Calculated properties

With r²SCAN, we obtain for Ga2AlPSb2 (P3m1) a length of lattice vector a of 4.194 Å and a c lattice constant of 10.31 Å.
With PBE, we obtain for Rb2FCl (No. 28) a length of lattice vector a of 6.301 Å, a b of 6.451 Å, a c lattice constant of 6.505 Å, a crystallographic density D_x of 2.831 g/cm3, an avg. NN distance r_NN of 2.856 Å and a mean nearest-neighbour distance of Rb of 2.757 Å.
With PBE, we obtain for the In_Si defect (site 2 of 2) in ordered Ge0.5Si2.5N4 (No. 82) (1/10 substitution) a length of lattice vector a of 6.618 Å, a c lattice constant of 6.773 Å, an average nearest-neighbor distance at the 4-coordinate dopant site of 2.104 Å and a relative variation of the volume per atom of 4.457 %.
Calculations on the Si_P defect (site 1 of 3) in ordered In0.6Al0.4P0.6As0.4 (No. 8) (16.7% Si doping) with r²SCAN yield a length of lattice vector a of 13.65 Å, a b of 4.058 Å, a c lattice constant of 10.14 Å, an average nearest-neighbor distance at the 4-coordinate dopant site of 2.562 Å and a relative variation of the volume per atom of 0.712 %.
Calculations on HfZrO3S (Pmm2) with PBEsol yield a length of lattice vector a of 3.507 Å, a b of 3.890 Å and a c lattice constant of 6.334 Å.
With PBEsol, we obtain for ordered CdS0.5Te0.5 (No. 156) a length of lattice vector a of 4.346 Å, a c lattice constant of 7.143 Å, a crystallographic density D_x of 5.465 g/cm3, an avg. NN distance r_NN of 2.596 Å and a mean bond length at the S site for 4-fold coordination of 2.578 Å.
Calculations on titanium orthosilicate (No. 12) with r²SCAN yield a length of lattice vector a of 9.571 Å, a b of 3.701 Å and a c lattice constant of 7.278 Å.
With LDA, we obtain for TiPtPd2Si4 (No. 6) a length of lattice vector a of 5.294 Å, a b of 3.608 Å and a c lattice constant of 6.389 Å.
Calculations on Ti3MoN2 (No. 44) (biaxial ε_∥ = -3% on (001) ≡ {001}_tet) with PBE yield a length of lattice vector a of 4.042 Å, a b of 4.064 Å and a c lattice constant of 8.843 Å.
With PBE, we obtain for Mo substituting for W in Li2TiWO6 (R3) (1 in 4) a length of lattice vector a of 5.110 Å, a c lattice constant of 13.72 Å, an average nearest-neighbor distance at the 6-coordinate dopant site of 1.950 Å and a relative variation of the volume per atom of 0.023 %.
With r²SCAN, we obtain for O substituting for S in NbSnS2 (P63/mmc) (25% O) a length of lattice vector a of 3.258 Å, a c lattice constant of 16.69 Å, an average nearest-neighbor distance at the 3-coordinate dopant site of 2.221 Å and a relative variation of the volume per atom of -8.758 %.
With r²SCAN+rVV10, we obtain for N substituting for O (site 3 of 3) in CrO3 (Ama2) (1 in 24) a length of lattice vector a of 5.707 Å, a b of 8.269 Å, a c lattice constant of 4.699 Å, an average nearest-neighbor distance at the 2-coordinate dopant site of 1.774 Å and a relative variation of the volume per atom of 0.938 %.